C2H6Hg2O6S2 (C2/c) was studied in MS0, where its hole effective mass (harmonic mean over directions) equals 1.927 m_0.

Within r2SCAN+D3(BJ)-ATM, monoclinic C₆BrCl₂N₃O₆ (C2) (at 1.5 gigapascals) (remark: doubtful) is found to have a hole effective mass (harmonic mean over directions) of 1.920 m_0.

Within rVV10, triclinic YGaI₂Cl₂ (P1̄) ((001) biaxial strain, ε∥ = +2%, ε⊥ = 0) is found to have a hole effective mass (harmonic mean over directions) of 0.748 m_0, a strain-induced change in total energy of 2.847 meV/atom and an average in-plane stress (σxx + σyy)/2 (tensile > 0) of 0.602 GPa.

rhombohedral Lu₂S₃ (R3̄m) ((0001) biaxial strain, ε∥ = +2%, ε⊥ = 0) was studied in rev-vdW-DF2, where its hole effective mass (harmonic mean over directions) equals 0.799 m_0, its strain-induced change in total energy equals 7.107 meV/atom and its average in-plane stress (σxx + σyy)/2 (tensile > 0) equals 2.360 GPa.

Within r2SCAN+D3(BJ), monoclinic C₁₀H₉BrClNO₂ (P2₁) (remark: doubtful) is found to have a hole effective mass (harmonic mean over directions) of 4.173 m_0.

rhombohedral Mg₇S₅SeTe (R3m) was studied in r²SCAN, where its hole effective mass (harmonic mean over directions) equals 0.356 m_0.

Within r²SCAN, tetragonal CsTlVF₂Br₄ (I4̄m2) (remark: doubtful) is found to have a hole effective mass (harmonic mean over directions) of 1.314 m_0.

triclinic CaBaP₂Te₃Se₃ (P1) was studied in GLLB-SC, where its hole effective mass (harmonic mean over directions) equals 0.615 m_0.

trigonal CaMnF₆ (P312) was studied in SCAN (remark: doubtful), where its hole effective mass (harmonic mean over directions) equals 4.386 m_0.

tetragonal Ba₃ZrHf₂O₉ (P4/mmm) (at 3 gigapascals) was studied in r²SCAN (remark: doubtful), where its hole effective mass (harmonic mean over directions) equals 1.244 m_0.

trigonal InAlPAs (P3m1) was studied in r²SCAN, where its hole effective mass (harmonic mean over directions) equals 0.237 m_0, its Hill shear modulus equals 37.46 GPa, its modulus of elasticity (Hill average) equals 95.61 GPa, its second-order elastic constant C11 equals 123.7 GPa and its second-order elastic constant C12 equals 48.69 GPa.

orthorhombic PbMg₂Se₂Te (Immm) (uniaxial [001] strain of +1.5%) was studied in mTASK, where its hole effective mass (harmonic mean over directions) equals 0.152 m_0.

MgSn2Br6 (C2/m) was studied in rev-vdW-DF2, where its hole effective mass (harmonic mean over directions) equals 0.957 m_0, its Hill shear modulus equals 8.69 GPa, its modulus of elasticity (Hill average) equals 22.54 GPa and its Hill-averaged Poisson ratio equals 0.297.

Within SCAN+rVV10, Ag3HfBr7 (Cm) is found to have a hole effective mass (harmonic mean over directions) of 1.600 m_0.

Within r²SCAN, NaAg2AlCl6 (R3) (+2.4% biaxial strain in the (10-10) plane) (remark: doubtful) is found to have a hole effective mass (harmonic mean over directions) of 4.016 m_0.

Within r²SCAN, trigonal Cd₂Zn₄S₅Te (P3) is found to have a hole effective mass (harmonic mean over directions) of 0.418 m_0.